Relaxed structures from a DFT study of these cases:
- an O vacancy with 2 N in place of 2 O beside it near the interface of amorphous SiO2 on amorphous InGaZnO4
- an O vacancy near the interface of amorphous SiO2 on amorphous InGaZnO4

They can include metastable forms and reference structures, such as a clean host or a free molecule. Learned potentials proposed many of the starting structures, and made any amorphous part.

A periodic cell (Ga20In20N2O147Si35Zn20), relaxed in HSE06:
244
Lattice="11 0 0 0 11 0 0 0 26.3236" pbc="T T T"
Si 9.319 10.11 0.062
O 4.753 10.323 0.053
O 7.631 9.981 0.198
O 9.761 0.584 0.354
O 6.704 1.896 0.399
Zn 0.47 5.805 0.528
O 1.572 7.498 0.54
Zn 8.82 2.164 0.572
O 4.653 3.772 0.559
O 2.161 2.519 0.718
Ga 6.268 0.163 0.752
O 2.127 10.465 0.843
In 5.422 5.795 0.946
O 9.573 6.059 0.957
O 6.695 7.439 1.102
O 10.046 9.089 1.12
In 8.692 7.627 1.825
Ga 0.921 8.77 1.91
Zn 2.98 3.884 1.987
O 9.01 3.245 2.146
In 1.906 1.045 2.216
O 1.031 4.75 2.16
O 6.029 10.784 2.511
O 4.281 5.411 2.673
Zn 4.586 9.418 2.748
Ga 10.646 3.64 2.825
O 2.696 8.5 2.849
O 10.914 7.567 3.108
O 5.937 2.794 3.218
O 0.722 10.29 3.155
O 0.396 2.034 3.271
O 3.1 2.531 3.449
O 3.501 10.959 3.398
Zn 7.822 2.576 3.478
O 8.14 8.607 3.541
Zn 3.621 7 3.733
Ga 5.5 4.473 3.797
O 6.982 5.558 3.798
Zn 0.752 5.951 3.812
Zn 7.433 10.354 3.853
In 5.035 1.179 4.128
O 8.508 0.922 4.249
Ga 2.219 9.88 4.174
O 5.094 8.223 4.295
O 10.275 4.623 4.414
In 10.604 0.654 4.626
Zn 6.81 7.393 4.566
In 9.841 8.212 4.808
O 2.335 6.192 4.909
Ga 2.524 2.2 5.184
O 6.218 10.86 5.341
O 1.672 0.566 5.441
In 8.334 5.014 5.391
O 4.753 4.588 5.463
O 7.287 3.217 5.597
O 8.38 7.031 5.728
O 2.523 9.043 5.728
O 10.105 9.976 5.75
O 4.166 1.779 5.991
O 1.792 3.618 6.091
O 0.065 7.101 6.147
Zn 5.13 9.275 6.059
O 10.129 1.969 6.221
Zn 10.851 3.773 6.165
Ga 3.096 4.974 6.263
In 7.953 1.291 6.375
Ga 1.815 7.522 6.429
Ga 5.636 3.583 6.828
O 6.108 7.995 7.225
O 9.466 4.865 7.262
In 2.068 10.543 7.298
O 2.849 6.394 7.407
O 6.163 1.909 7.631
Ga 10.024 6.662 7.628
O 4.187 10.139 7.592
Zn 9.961 9.963 7.696
Ga 4.616 0.928 7.784
O 3.937 4.001 7.779
O 6.636 4.897 7.768
O 7.956 10.69 7.88
Ga 7.457 8.859 8.068
Zn 10.559 1.821 8.196
O 9.194 8.202 8.236
O 1.502 8.701 8.202
O 0.357 0.095 8.37
O 8.65 2.231 8.359
O 2.902 1.323 8.531
Zn 5.528 6.457 8.456
Ga 8.064 4.004 8.622
Ga 2.606 3.141 8.659
O 0.768 3.314 8.843
O 0.324 6.209 8.9
Ga 7.133 1.235 9.339
In 2.193 7.083 9.358
O 5.272 0.509 9.666
Ga 10.903 4.655 9.793
N 4.227 7.26 9.75
O 6.873 8.902 9.83
In 4.758 9.374 9.778
O 6.978 3.091 9.965
O 9.057 4.904 9.956
Zn 1.002 9.675 9.983
O 3.486 3.242 10.403
O 6.277 5.778 10.647
Zn 5.39 3.844 10.668
O 2.924 10.093 10.749
O 10.357 10.299 10.749
In 3.279 1.116 10.837
O 7.938 0.655 10.93
In 8.437 9.557 11.008
O 1.406 8.044 11.171
O 0.866 5.028 11.322
Ga 8.02 5.75 11.301
O 10.005 2.629 11.457
Ga 4.872 6.745 11.465
Ga 10.618 0.895 11.669
O 8.994 7.248 11.728
Zn 2.719 4.326 11.771
O 1.379 1.453 11.851
In 7.972 2.625 11.869
O 4.843 8.535 12.146
O 5.812 2.467 12.205
In 0.203 6.897 12.384
O 7.655 4.569 12.664
N 4.262 5.443 12.733
In 2.75 8.93 12.74
Zn 0.092 3.795 12.758
O 3.696 1.121 12.931
O 7.649 9.432 12.934
O 10.001 0.03 13.277
Si 5.183 1.557 13.438
O 2.135 6.967 13.536
O 5.992 0.159 13.637
O 2.115 4.23 13.631
O 10.315 5.446 13.61
Zn 8.568 7.852 13.624
Ga 5.802 9.235 13.604
Zn 7.978 0.187 13.69
O 10.48 8.405 13.691
In 5.857 4.332 13.811
O 1.416 10.239 13.826
Si 2.961 5.613 13.934
In 1.854 1.484 13.951
O 8.31 2.04 13.995
Si 10.847 9.909 14.114
O 10.958 2.495 14.186
O 6.62 7.754 14.483
O 4.085 9.271 14.54
O 5.178 2.58 14.648
Si 9.542 2.488 14.967
Si 9.812 5.41 15.141
O 8.679 6.594 15.324
O 9.185 3.978 15.492
O 6.373 5.271 15.498
O 3.505 5.655 15.462
Si 7.032 6.685 15.636
O 10.323 10.063 15.651
O 2.256 1.8 15.871
O 0.046 5.697 16.122
Si 4.096 9.642 16.128
O 9.702 1.54 16.261
O 5.383 10.6 16.301
O 7.896 10.742 16.529
O 2.772 10.37 16.674
Si 9.494 10.999 16.672
O 4.378 3.694 17.03
Si 3.63 5.103 16.988
O 6.776 7.275 17.115
O 4.365 8.367 17.056
Si 2.518 0.914 17.157
Si 6.51 0.182 17.277
O 6.316 1.779 17.415
O 2.121 4.976 17.587
Si 0.595 5.502 17.615
Si 4.958 2.515 17.94
Si 5.359 7.419 17.893
O 3.804 1.388 18.036
O 4.517 6.05 17.969
O 1.277 0.962 18.188
O 9.975 10.722 18.177
O 0.543 6.978 18.282
O 10.636 4.507 18.465
O 6.453 10.525 18.753
Si 10.951 0.697 19.034
O 10.094 2.044 19.282
O 5.783 8.044 19.334
O 5.334 3.107 19.404
O 2.58 8.07 19.597
Si 10.364 3.556 19.743
Si 1.126 7.367 19.72
Si 5.861 9.574 19.904
O 4.325 9.913 20.301
O 0.329 0.027 20.443
O 3.121 4.042 20.456
O 0.15 8.4 20.485
O 1.297 6.021 20.582
O 0.665 3.503 20.69
Si 4.7 3.85 20.669
O 9.123 4.091 20.658
O 5.291 5.346 20.879
Si 3.318 8.787 20.852
Si 1.763 4.58 21.109
Si 0.615 9.716 21.32
O 6.693 9.757 21.265
O 4.042 7.63 21.733
O 2.179 9.544 21.709
O 4.958 2.99 22.011
Si 5.017 6.391 22.077
Si 8.82 3.959 22.241
O 6.466 6.967 22.443
O 7.533 3.032 22.505
O 1.909 4.737 22.703
O 10.824 9.823 22.7
O 8.895 8.043 22.806
Si 6.749 10.364 22.779
O 6.072 0.829 22.871
O 8.541 5.413 22.95
Si 6.109 2.427 22.985
O 10.146 3.414 22.983
O 8.334 10.611 23.052
Si 7.865 6.875 23.195
O 4.366 5.555 23.33
Si 9.424 9.476 23.375
Si 2.919 5.063 23.905
O 6.113 9.376 23.862
O 5.785 2.89 24.505
Si 10.562 3.45 24.551
O 0.731 2.37 24.813
O 2.966 3.694 24.782
O 2.383 6.345 24.757
O 7.617 6.911 24.805
O 9.658 9.42 24.961
O 2.969 0.923 25.125
O 10.893 4.943 25.13
O 2.835 9.093 25.105
O 9.133 3.194 25.308
Si 2.236 2.373 25.427
In 8.704 5.268 25.636
In 6.215 8.443 25.637
Si 2.773 7.583 25.734
Si 3.156 10.49 25.912
Si 5.946 3.219 26.079
O 4.326 7.288 26.209
O 6.879 4.552 26.303

A periodic cell (Ga20In20N2O147Si35Zn20), relaxed in HSE06:
244
Lattice="11 0 0 0 11 0 0 0 26.3236" pbc="T T T"
O 4.76 10.316 0.007
Si 9.3 10.078 0.086
O 7.613 9.968 0.188
O 9.754 0.55 0.373
O 6.707 1.885 0.392
O 4.651 3.754 0.531
O 1.548 7.496 0.526
Zn 8.825 2.142 0.565
Zn 0.436 5.805 0.578
Ga 6.258 0.154 0.736
O 2.159 2.519 0.72
O 2.135 10.473 0.818
In 5.395 5.785 0.911
O 9.533 6.045 0.994
O 6.67 7.426 1.097
O 9.986 9.051 1.163
In 8.628 7.594 1.894
Ga 0.892 8.73 1.923
Zn 2.972 3.881 1.988
In 1.876 1.026 2.198
O 9.005 3.197 2.162
O 1.011 4.732 2.188
O 6.013 10.781 2.494
O 4.292 5.397 2.655
O 2.666 8.481 2.848
Zn 4.575 9.403 2.761
Ga 10.63 3.619 2.85
O 10.899 7.513 3.095
O 0.707 10.278 3.122
O 5.949 2.822 3.198
O 0.4 2.023 3.311
O 3.102 2.522 3.432
O 3.472 10.948 3.369
Zn 7.815 2.5 3.477
Zn 3.623 6.986 3.715
O 8.104 8.55 3.654
Ga 5.512 4.495 3.808
O 6.967 5.606 3.943
Zn 0.728 5.915 3.875
Zn 7.359 10.304 3.887
In 4.991 1.206 4.062
Ga 2.191 9.873 4.162
O 8.495 0.849 4.269
O 5.085 8.205 4.276
O 10.243 4.568 4.45
In 10.584 0.641 4.653
In 9.871 8.187 4.793
O 2.347 6.184 4.896
Zn 6.776 7.391 4.866
Ga 2.497 2.221 5.16
O 6.1 10.87 5.303
O 1.671 0.582 5.423
O 4.7 4.571 5.445
In 8.313 4.947 5.448
O 7.224 3.158 5.614
O 2.581 9.06 5.719
O 10.435 9.876 5.73
O 8.514 6.972 5.862
O 4.159 1.823 5.954
Zn 5.002 9.281 6.011
O 1.751 3.617 6.086
O 0.113 7.048 6.096
Zn 10.815 3.703 6.22
O 10.059 1.908 6.299
Ga 3.059 4.983 6.263
In 7.886 1.274 6.395
Ga 1.828 7.549 6.424
Ga 5.546 3.556 6.808
O 6.134 7.929 7.032
O 9.46 4.805 7.3
In 1.959 10.555 7.277
O 2.866 6.418 7.395
Ga 9.956 6.658 7.51
O 8.072 10.532 7.524
Zn 9.97 9.892 7.624
O 4.168 10.113 7.611
Ga 4.494 0.924 7.692
O 6.063 1.874 7.667
O 6.582 4.9 7.69
O 3.866 3.977 7.772
Ga 7.458 8.82 7.925
O 1.479 8.709 8.171
Zn 10.38 1.764 8.308
O 9.179 8.161 8.273
O 0.269 0.063 8.438
O 2.788 1.285 8.394
O 8.464 2.248 8.45
Zn 5.548 6.463 8.472
Ga 2.528 3.085 8.614
Ga 7.904 4.029 8.673
O 0.311 6.228 8.815
O 0.684 3.272 8.861
In 2.175 7.091 9.333
Ga 6.804 1.461 9.425
Ga 10.797 4.703 9.641
O 5.086 0.569 9.708
N 4.207 7.278 9.732
O 6.818 9.058 9.656
In 4.688 9.391 9.709
O 8.984 4.857 9.945
O 6.681 3.273 10.042
Zn 0.914 9.691 9.984
O 3.312 3.16 10.398
O 6.456 6.129 10.517
O 7.73 0.699 10.825
O 2.861 10.105 10.766
In 3.345 1.08 10.927
In 8.346 9.68 10.898
O 10.316 10.354 10.864
Zn 5.089 3.929 11.067
O 1.362 8.045 11.129
O 0.537 4.953 11.328
Ga 8.057 5.807 11.28
Ga 4.971 6.789 11.413
O 9.847 2.507 11.456
Zn 1.916 3.642 11.616
O 9.083 7.247 11.737
Ga 10.651 0.896 11.826
In 7.824 2.57 11.838
O 1.378 1.646 11.903
O 4.851 8.564 12.124
O 5.736 2.346 12.217
In 0.214 6.891 12.379
O 7.73 4.542 12.619
N 4.566 5.324 12.603
Zn 10.439 3.886 12.683
In 2.756 8.896 12.709
O 7.665 9.505 12.861
O 3.653 1.111 13.074
O 2.297 6.762 13.292
O 10.037 0.067 13.422
Si 5.169 1.528 13.521
O 2.344 4.02 13.465
Zn 8.614 7.927 13.556
Ga 5.82 9.236 13.58
O 5.998 0.146 13.723
Si 3.166 5.427 13.68
O 10.274 5.524 13.686
O 10.52 8.398 13.739
Zn 7.998 0.179 13.82
O 1.463 10.193 13.765
In 6.033 4.345 13.931
In 1.919 1.902 14.047
O 8.283 2.072 14.033
O 10.898 2.657 14.149
Si 10.93 9.898 14.161
O 6.725 7.762 14.401
O 4.125 9.208 14.547
O 5.252 2.601 14.686
Si 9.52 2.537 15
Si 9.808 5.462 15.229
O 3.624 5.489 15.264
O 9.145 4.025 15.542
O 8.738 6.68 15.459
O 6.465 5.351 15.586
Si 7.096 6.788 15.655
O 10.442 10.053 15.718
O 2.14 1.967 16.013
O 0.094 5.688 16.141
Si 4.097 9.676 16.106
O 9.763 1.551 16.25
O 5.425 10.575 16.303
O 2.79 10.496 16.546
O 7.951 10.758 16.464
Si 9.556 0.006 16.669
Si 3.718 5.078 16.846
O 4.474 3.681 17.001
O 6.73 7.494 17.052
O 4.255 8.452 17.128
Si 2.514 0.971 17.191
Si 6.565 0.153 17.262
O 6.362 1.747 17.427
O 2.217 4.984 17.47
Si 0.697 5.498 17.608
O 4.572 6.073 17.81
Si 5.013 2.51 17.941
Si 5.32 7.491 17.859
O 3.833 1.41 18.039
O 9.963 10.745 18.196
O 1.323 0.882 18.275
O 0.651 6.973 18.276
O 10.754 4.502 18.478
O 6.53 10.475 18.728
Si 10.955 0.684 19.075
O 10.131 2.057 19.279
O 5.758 8.031 19.331
O 5.391 3.12 19.396
O 2.648 8.083 19.616
Si 1.206 7.358 19.726
Si 10.416 3.562 19.75
Si 5.906 9.561 19.898
O 4.384 9.942 20.316
O 3.143 3.969 20.439
O 0.264 0.008 20.496
O 0.215 8.372 20.498
O 1.384 5.996 20.557
O 0.694 3.484 20.721
Si 4.727 3.843 20.66
O 9.17 4.112 20.651
O 5.249 5.365 20.864
Si 3.366 8.822 20.868
Si 1.811 4.552 21.107
O 6.756 9.741 21.248
Si 0.637 9.698 21.344
O 2.215 9.593 21.695
O 4.069 7.666 21.769
O 5.007 2.993 22
Si 5.024 6.403 22.08
Si 8.854 3.963 22.234
O 6.49 6.952 22.413
O 7.578 3.017 22.48
O 1.953 4.731 22.694
O 10.873 9.756 22.743
O 6.122 0.818 22.849
O 8.914 8.023 22.819
Si 6.798 10.351 22.765
O 8.551 5.405 22.95
Si 6.155 2.416 22.97
O 10.174 3.429 22.991
O 8.383 10.594 23.051
Si 7.873 6.863 23.195
O 4.391 5.567 23.342
Si 9.454 9.447 23.399
O 6.152 9.36 23.838
Si 2.94 5.069 23.908
O 5.825 2.882 24.488
Si 10.567 3.46 24.564
O 2.379 6.351 24.739
O 0.738 2.381 24.821
O 2.977 3.701 24.785
O 7.6 6.895 24.8
O 9.663 9.39 24.988
O 2.978 0.935 25.109
O 2.822 9.095 25.087
O 10.885 4.951 25.157
O 9.136 3.188 25.312
Si 2.246 2.38 25.428
In 8.699 5.269 25.649
In 6.207 8.442 25.628
Si 2.753 7.588 25.723
Si 3.156 10.493 25.889
Si 5.955 3.207 26.067
O 4.306 7.293 26.2
O 6.879 4.543 26.307

A periodic cell (Ga20In20N2O147Si35Zn20, charge +2, net moment 2 μB), relaxed in HSE06:
244
Lattice="11 0 0 0 11 0 0 0 26.3236" pbc="T T T"
O 6.855 4.569 0.005
Si 9.316 10.096 0.031
O 4.722 10.343 0.044
O 7.624 10.004 0.131
O 9.804 0.553 0.346
O 6.751 1.921 0.535
Zn 8.878 2.134 0.491
Zn 0.449 5.832 0.483
O 1.532 7.521 0.486
O 4.648 3.76 0.627
Ga 6.262 0.167 0.705
O 2.123 2.527 0.696
O 2.079 10.464 0.789
In 5.388 5.827 0.931
O 9.559 6.061 0.977
O 6.683 7.456 1.075
O 9.991 9.064 1.108
Ga 0.864 8.787 1.839
Zn 2.978 3.903 1.941
In 8.648 7.61 1.864
O 9.069 3.276 2.038
O 1.047 4.784 2.117
In 1.852 1.048 2.15
O 5.987 10.825 2.465
Zn 4.528 9.46 2.625
O 4.267 5.46 2.665
Ga 10.676 3.667 2.771
O 2.632 8.523 2.778
O 10.881 7.586 3.078
O 0.654 10.317 3.103
Zn 7.801 2.518 3.199
O 5.956 2.891 3.232
O 0.43 2.084 3.291
O 3.438 10.991 3.328
O 3.105 2.571 3.41
O 8.097 8.594 3.6
Zn 0.745 5.987 3.749
Zn 3.598 7.058 3.671
Ga 5.493 4.565 3.792
O 6.948 5.683 3.835
Zn 7.376 10.355 3.783
In 4.96 1.259 4.012
O 8.47 0.954 4.121
Ga 2.167 9.886 4.084
O 5.051 8.302 4.188
O 10.297 4.622 4.38
In 10.548 0.674 4.563
Zn 6.761 7.471 4.745
In 9.857 8.244 4.78
O 2.316 6.224 4.858
Ga 2.432 2.235 5.102
In 8.374 5.016 5.248
O 6.169 10.973 5.246
O 1.596 0.607 5.397
O 4.711 4.642 5.462
O 7.239 3.325 5.677
O 2.485 9.086 5.654
O 10.056 10.014 5.726
O 8.489 7.002 5.809
O 4.086 1.856 5.9
Zn 4.995 9.422 5.863
O 1.771 3.637 6.128
O 0.087 7.106 6.115
In 7.856 1.321 6.22
O 10.032 1.973 6.18
Zn 10.806 3.764 6.166
Ga 3.039 5.006 6.167
Ga 1.824 7.561 6.389
Ga 5.619 3.617 6.759
O 6.084 8.03 6.858
O 9.378 4.848 7.24
In 1.943 10.574 7.218
O 2.979 6.447 7.319
O 6.072 1.893 7.499
Ga 9.893 6.698 7.487
O 4.106 10.2 7.464
Ga 4.464 1.014 7.611
Zn 9.835 10.002 7.654
O 7.814 10.707 7.771
O 3.94 4.011 7.905
O 6.425 4.952 7.877
Ga 7.367 8.84 7.887
Zn 5.175 6.637 7.995
O 1.494 8.696 8.113
Zn 10.432 1.813 8.154
O 9.1 8.235 8.203
O 8.531 2.238 8.348
O 0.252 0.083 8.381
O 2.769 1.386 8.418
Ga 7.977 4.03 8.48
Ga 2.442 3.203 8.624
O 0.603 3.344 8.766
O 0.228 6.248 8.85
Ga 6.987 1.157 9.091
In 2.132 7.079 9.305
O 5.117 0.561 9.546
N 4.2 7.337 9.571
O 6.711 8.835 9.624
In 4.64 9.454 9.551
Zn 5.097 4.179 9.749
Ga 10.775 4.7 9.709
O 6.67 3.083 9.797
O 8.902 4.847 9.916
Zn 0.878 9.665 9.865
O 3.271 3.345 10.412
In 3.231 1.161 10.633
O 2.84 10.105 10.603
O 7.698 0.563 10.743
O 10.163 10.123 10.681
In 8.221 9.47 10.85
O 6.087 5.639 11.028
O 1.283 8.063 11.087
Ga 7.905 5.677 11.29
Ga 4.79 6.912 11.307
O 9.787 2.417 11.373
In 7.75 2.551 11.433
O 0.55 4.913 11.401
Ga 10.462 0.739 11.468
O 1.24 1.236 11.549
O 8.872 7.182 11.719
Zn 2.486 4.375 11.926
O 4.856 8.661 12.041
In 0.046 6.891 12.219
N 3.313 6.127 12.322
In 2.759 9.071 12.52
Zn 10.345 3.835 12.626
O 8.156 4.339 12.592
O 6.002 2.562 12.659
O 3.703 1.006 12.765
O 7.601 9.49 12.863
O 2.554 6.929 13.049
O 9.97 0.064 13.253
Si 5.078 1.485 13.46
Zn 7.969 0.236 13.621
In 1.622 1.399 13.561
O 2.515 3.32 13.629
Zn 8.524 7.897 13.568
O 10.459 8.396 13.636
Ga 5.785 9.238 13.55
O 10.43 5.537 13.732
O 5.979 0.192 13.77
O 1.38 10.261 13.773
O 10.89 2.567 14.116
Si 10.802 9.903 14.062
In 6.932 3.721 14.205
O 8.217 2.023 14.36
O 6.633 7.705 14.361
O 4.127 9.316 14.515
O 4.762 2.496 14.767
Si 3.319 3.276 15.028
Si 9.616 2.482 15.095
Si 9.858 5.475 15.223
O 6.314 5.209 15.32
O 8.633 6.563 15.378
O 9.164 4.01 15.498
Si 6.968 6.645 15.541
O 3.413 4.763 15.632
O 10.327 10.051 15.608
O 2.485 2.177 15.95
Si 4.135 9.763 16.071
O 0.059 5.658 16.247
O 9.92 1.535 16.347
O 5.474 10.635 16.334
O 2.826 10.659 16.426
O 8.001 10.792 16.622
Si 9.605 10.981 16.71
O 6.571 7.243 16.974
O 4.236 8.533 17.091
Si 2.632 1.073 17.189
Si 6.596 0.164 17.349
Si 3.568 4.934 17.256
O 6.404 1.769 17.547
O 4.529 3.682 17.537
O 2.053 4.852 17.817
Si 0.547 5.461 17.763
Si 5.225 7.503 17.84
O 4.329 6.172 17.902
O 1.31 1.132 18.072
O 3.896 1.317 18.156
O 10.166 10.657 18.171
Si 5.098 2.396 18.284
O 0.53 6.958 18.362
O 10.529 4.474 18.531
O 6.488 10.499 18.802
Si 0.076 0.698 19.027
O 10.136 1.971 19.326
O 5.757 8.041 19.271
O 2.581 8.098 19.627
O 5.451 2.825 19.785
Si 10.323 3.496 19.807
Si 1.147 7.362 19.787
Si 5.866 9.537 19.934
O 4.34 9.898 20.339
O 0.596 -0.001 20.363
O 3.138 3.929 20.459
O 1.378 5.994 20.595
O 0.172 8.387 20.558
O 0.65 3.504 20.711
O 9.04 3.974 20.672
Si 4.686 3.75 20.867
O 5.278 5.254 20.943
Si 3.338 8.767 20.902
Si 1.794 4.536 21.119
Si 0.676 9.72 21.345
O 6.713 9.7 21.278
O 4.077 7.583 21.718
O 2.211 9.484 21.807
Si 5.052 6.361 22.107
O 4.822 3.002 22.278
Si 8.761 3.924 22.266
O 6.506 6.956 22.398
O 7.446 3.051 22.576
O 10.781 9.947 22.638
O 1.975 4.697 22.702
O 6.039 0.8 22.847
O 8.926 8.052 22.788
Si 6.722 10.336 22.787
O 8.562 5.413 22.907
O 10.112 3.382 22.96
Si 6.065 2.381 23.1
O 8.293 10.603 23.097
Si 7.901 6.873 23.169
O 4.41 5.58 23.394
Si 9.428 9.496 23.358
O 6.05 9.347 23.843
Si 2.948 5.068 23.923
Si 10.545 3.47 24.521
O 5.798 2.753 24.645
O 2.367 6.358 24.726
O 0.726 2.403 24.779
O 2.984 3.716 24.82
O 7.629 6.906 24.776
O 9.702 9.418 24.936
O 2.951 0.939 25.096
O 10.86 4.966 25.097
O 2.825 9.106 25.061
O 9.109 3.211 25.269
Si 2.224 2.387 25.406
In 6.214 8.428 25.609
In 8.685 5.275 25.658
Si 2.75 7.602 25.699
Si 3.13 10.501 25.873
Si 5.956 3.207 26.18
O 4.297 7.306 26.196
